Compound	Symmetry	Method	Hill shear modulus [GPa]	Aggregate Young's modulus Y (VRH) [GPa]	Elastic stiffness constant C11 [GPa]	Elastic stiffness constant C12 [GPa]	Elastic stiffness constant C13 [GPa]	Elastic stiffness constant C33 [GPa]
Mg2SnHfO6	R3	MACE-MPA-0 (machine-learned potential)	75.17	193.1	273.2	114.0	83.08	241.2
NbMoCo6	P-6m2	SevenNet-0 (machine-learned potential)	52.18	145.8	316.9	235.9	176.1	315.7
B4AlNSb4	R3m	PBEsol	70.68	173.8	216.2	60.80	40.40	246.7
Hf2ZrTi2N5	R-3m	MACE-MPA-0 (machine-learned potential)	133.8	342.6	436.1	163.3	181.8	411.1